TiMoN2 (space group P-6m2), (11-20) surface, 8.5 Å film / DFT (PBE) / vacuum work function 3.98 eV
tetragonal Co2GaAl (space group P4/mmm, tetragonal), (110) surface, d_slab = 10.1 Å / DFT-LDA / vacuum work function 5.13 eV
cubic MnPtAs (space group F-43m, cubic), (110) surface, d_slab = 10.5 Å / DFT (PBE) / vacuum work function 4.57 eV
Ag, (001) film, about 12 Å thick, with Cu for the outermost Ag / revPBE / vacuum work function 4.22 eV
hexagonal close-packed germanium, (0001) surface, d_slab = 7.5 Å / r2SCAN meta-GGA / vacuum work function 4.37 eV; vs lab value: Ge (diamond, Fd-3m): work function = 5 eV
rhombohedral PtCuAl4 (space group R-3m, rhombohedral), (11-20) surface, d_slab = 4.1 Å / DFT (PBEsol) / vacuum work function 4.58 eV
HfSi2 (space group Fddd), (100) surface, 5.0 Å film / DFT (PBEsol) / vacuum work function 3.72 eV; vs lab value: HfSi2 (Cmcm): work function = 4.51 eV (298 K)
trigonal Nb2CN (space group P3m1, trigonal), (11-20) surface, d_slab = 9.8 Å / DFT (PBEsol) / vacuum work function 3.88 eV
orthorhombic AuCuSn2 (space group Pnnm, orthorhombic), (010) surface, d_slab = 3.6 Å / DFT (PBEsol) / vacuum work function 4.42 eV
trigonal HfNb2 (space group P-3m1, trigonal), (11-20) surface, d_slab = 7.1 Å / DFT (PBEsol) / vacuum work function 4.61 eV
orthorhombic W2MoSi6 (space group C222, orthorhombic), (001) surface, d_slab = 13.2 Å / WC / vacuum work function 4.22 eV
MoRu (space group P-6m2), (11-20) surface, 8.2 Å film / BLYP / vacuum work function 3.46 eV